{"compound": "M-phase (P21/c) HfO₂ (001) film with 6 layers of metal ions and vacuum on both sides", "system": "2×1, bare, 1 Ba for Hf and 1 O vacancy per cell (53 Å²), dopants in the cation layer just beneath the outermost one", "method": "LDA on r2SCAN+rVV10 geometries", "remark": "the same calculation in r2SCAN+rVV10 missed its lab check", "segregation energy of Ba from the film's middle, negative if favorable [eV per Ba]": -1.432}
{"compound": "amorphous InGaZnO₄ surface with an OH density of 6.9 nm⁻²", "system": "etch step *Zn + *OH + HF(g) + NH3(g) → *Zn-F + H2O(g) + NH3(g) (HF turning OH into H2O, with NH3 as the proton's relay, with its F going to Zn), surface unit cell of 1.16 nm²", "method": "r2SCAN+rVV10", "remark": "one patch of a glass that a learned potential made; the surface is metastable, as it has a lower form", "zero-point contribution to E_coads of both molecules before reaction [eV]": 0.14, "ZPE(separated products) − ZPE(separated reactants) [eV]": 0.01}
{"compound": "m-HfO₂", "system": "niobium-fluorine pair (NbHf–FO), charge +1, spin 1/2, on the O site with 3 Hf at a mean 2.08 Å, about C1 symmetry, nucleus: Hf with 7 O at 2.04 to 2.25 Å, 3.37 Å from the atom with the most spin", "method": "r2SCAN on HSE06 geometries", "local spin population from Voronoi analysis [electrons]": 0.003}
{"compound": "I loss from adsorbed AlI₃ to give AlI₂* and I* on the Al/Sc termination of Al₃Sc(111) after preadsorption of 4.3 N(CH₃)₂/nm²", "system": "1.16 nm² surface supercell", "method": "harmonic transition-state theory on r2SCAN+rVV10//rev-vdW-DF2", "remark": "the same calculation in rev-vdW-DF2 missed its lab check on clean surfaces' barriers; an adsorbed state may be short-lived; the layer rearranges into a higher form than its reference, and a lower one may exist; may be too fast, as any rise to the separated fragments isn't counted", "base-10 logarithm of the forward reaction rate constant in s⁻¹ at 200 °C": 3.9, "base-10 logarithm of the forward reaction rate constant in s⁻¹ at 300 °C": 5.5, "base-10 logarithm of the forward reaction rate constant in s⁻¹ at 400 °C": 6.6}
{"compound": "the reaction SiHCl3* → SiCl3* + H* on Ni/Si-terminated NiSi(111) precovered with 7.8 Ni per nm²", "system": "1.16 nm² cell", "method": "harmonic transition-state theory on RPBE//rev-vdW-DF2", "remark": "no saddle, as the path falls straight to the products; may be too fast, as any rise to the separated fragments isn't counted", "log₁₀ of the surface reaction probability per collision from the gas phase at 300 °C": -0.6}
{"compound": "gaseous SnCl2(OMe)", "system": "name: dichloro(methoxo)tin", "method": "binary-encounter-Bethe (BEB) theory on Hartree-Fock orbitals with an ωB97M-V threshold", "remark": "this method missed its lab check", "σ_max (total electron-impact ionization) [Å²]": 13.5}
{"compound": "aqueous-phase reaction between HF and Ge(OH)(OGeH₃)₃ forming GeH₃(OH) and GeF(OH)(OGeH₃)₂", "system": "solutes in molecular (undissociated) form, 1 M in pure water, implicit solvation only", "method": "r2SCAN-D4/SMD//B3LYP-D4", "remark": "checked against only a few measurements; the continuum hydrates HF too weakly", "ΔG_rxn at 25 °C [kJ/mol]": -30.1}
{"compound": "OH-terminated α-cristobalite SiO₂(101) bearing 4.9 single Si–OH groups per square nanometer", "system": "C atom (in C4H12NO3Si; bonded to 3 H and C; one of 3 alike) of the adsorbed product of the step O-SiH2(NHtBu)* + O3 → O-SiH(NHtBu)(OOOH)* (earlier: SiH2(NHtBu)2 binds at O-H and loses NHtBu as tBuNH2), at a coverage of 0.61/nm²", "method": "r2SCAN ΔSCF on r2SCAN+rVV10 geometries", "remark": "not checked against measurements; the product may have lower forms", "core-level C 1s binding-energy shift (relative to C bonded to 3 H and C in gaseous SiH2(NHtBu)2) [eV]": 0.08, "initial-state part of the C 1s shift (relative to C bonded to 3 H and C in gaseous SiH2(NHtBu)2) [eV]": 0.52, "final-state (screening) part of the C 1s shift (relative to C bonded to 3 H and C in gaseous SiH2(NHtBu)2) [eV]": -0.44}